At the HSE06 ΔSCF on HSE06+D3(BJ) geometries level, an O atom (bonded to 1 O at 1.46 Å and 3 Hf at 2.09 to 2.29 Å; 1.5 Å from the defect's centre; 2.4 Å into the amorphous HfO2 from the interface) at an O dangling bond (backed by three Hf) (charge +1; 1.5 Å into the amorphous HfO2 from the interface) in a stack of a-HfO₂ on monolayer WS₂ (remark: atoms' shifts narrowly missed their lab check; one small model of the interface; the defect has rebonded away from its first site) shows a core-level O 1s binding-energy shift (relative to the same atom without the defect) of 3.51 eV.

At the r2SCAN on HSE06 geometries level, Nb at the Ga position (Nb_Ga) in zinc-blende gallium(III) phosphide (F-43m) (charge +1, spin 1/2, about D2d symmetry, nucleus: P with 4 Ga at 2.35 to 2.36 Å, 4.55 Å from the atom with the most spin, mean of 4 alike) shows a net spin on the atom (in its Voronoi cell) of 0.002 electrons.

At the r2SCAN on r2SCAN+rVV10 geometries level, a surface Pd atom (bonded to 9 Pd, and to W of the adsorbate; 0.1 Å below the adsorbate-free surface's top heavy atom; one of 2 alike) beside the adsorbed product of the step WCl5 → WCl4* + Cl* on bare (111)-oriented palladium surface (θ = 0.95 nm⁻²) (remark: the product may have lower forms) shows a Bader charge of Pd (ground state) of -0.06 e and a Bader charge of Pd (with the core hole, counting its charge) of 0.11 e.

According to r2SCAN meta-GGA, near-interface V_N, SiO₂ on the polar faces of GaN (interface 2: N-polar GaN(000-1) against SiO₂, site 3.2 Å into GaN with 4 Ga neighbours) (remark: one site in one model; the same calculation in HSE06 missed its lab check) has a transition level above valence band of GaN (+1/-1) of 2.35 eV.

At the r2SCAN ΔSCF level, an O atom (neighbours Ga at 1.83 Å (which has 4 O), Zn at 1.91 Å (4 O), Ga at 1.91 Å (5 O)) in a-Ga-Zn-O (cation ratio Ga:Zn = 5:1) (pristine, quenched model 3) (remark: not checked against measurements; a learned potential made the glass) shows a core-level O 1s binding-energy shift (relative to its element's mean in the defect-free film) of -0.30 eV.

At the r2SCAN+rVV10 level, a loss peak (mostly the C-H stretch of CH3 bonded to N; the 2nd highest in wavenumber of 3 such) in the infrared difference spectrum (after less before, reacting groups only, field normal to the surface, 20 cm-1 line width) of the step NMe2* → MeN=CH2* + H* (earlier: NMe2 is adsorbed alone) on Ru(0001) with no preadsorbed species (1.0 nm² surface cell) (remark: such values missed their lab check in r2SCAN+rVV10; the product may have lower forms) shows a harmonic wavenumber of 2808 cm-1.

According to r2SCAN+rVV10//rev-vdW-DF2, Cu(CF2C(O)CHC(CF3)O) adsorbed on Al/Cu-terminated η2-CuAl(001) (axes b < c < a) (remark: the same calculation in rev-vdW-DF2 missed its lab check) has a formation energy (against Cu(s), H2O(g), CH4(g), HF(g) and H2(g)) of 8.29 eV.

At the RPBE//r2SCAN+rVV10 level, the etch step *W + *OH + HBr(g) → *W-Br + H2O(g) (HBr turning OH into H2O; once the site has reacted with 1 HBr) on bare (001) surface of monoclinic WO₃ (1.08 nm² supercell) (remark: not checked against measurements; a better way to the gas may need less; a higher saddle may lie on the way; no saddle was found) shows an overall barrier (largest rise from any state to a later one, desorption included) of 0.47 eV.